Simulation summary

Task: estimate the WC result for tetragonal ordered AlAs$_{0.4}$Sb$_{0.6}$ (#119).
Answer: hole mass (harmonic mean over directions) 0.175 m_e

Q: What does DFT-PBEsol give for monoclinic Sb$_2$AsPO$_8$ (#5) (remark: doubtful)?
A: The hole mass (harmonic mean over directions) is 1.712 m_e.

Q: What does DFT (LDA) give for monoclinic Ga$_3$SeS$_2$ (#12) ((010) biaxial strain, ε$_∥$ = +1.6%, ε$_⊥$ = 0)?
A: The hole mass (harmonic mean over directions) is 0.319 m_e.

Task: estimate the DFT-PBE result for Y3Si6N11 (P4bm) (+2% uniaxial strain along [001]).
Answer: hole mass (harmonic mean over directions) 1.549 m_e, energy relative to the unstrained cell 4.221 meV/atom and uniaxial stress, positive in tension 5.756 GPa

Task: estimate the DFT-PBE result for Li4TeO5 (P-1) (-3% biaxial strain in the (010) plane).
Answer: hole mass (harmonic mean over directions) 2.042 m_e

Q: What does DFT-PBE give for GeTiO4 (Cmmm)?
A: The hole mass (harmonic mean over directions) is 1.766 m_e, the shear modulus (Hill average) is 118.4 GPa, the Young's modulus (Hill average) is 299.1 GPa, the Poisson's ratio (Hill average) is 0.264 and the longitudinal speed of sound in a polycrystal is 8.611 km/s.

Q: What does DFT-PBE give for orthorhombic silica (#74) ((100)-plane biaxial strain: +1.6%) (remark: doubtful)?
A: The hole mass (harmonic mean over directions) is 1.919 m_e.

Task: estimate the GLLB-SC result for monoclinic GaAl$_3$P$_3$As (#8) ((001)-plane biaxial strain: +2%).
Answer: hole mass (harmonic mean over directions) 0.307 m_e